Simulation summary

1. (Sb, N) co-doped rutile TiO2 with 1 Sb replacing Ti and 1 N replacing O in 16 formula units, most favourable arrangement found, vanishing stress tensor, Fmm2: r2SCAN+rVV10 (remark: not checked against measurements) effective number of neighbours coordinating antimony 6, largest deviation of Sb from its ideal lattice site 0.00 Å, largest deviation of O from its ideal lattice site 0.05 Å, largest deviation of N from its ideal lattice site 0.01 Å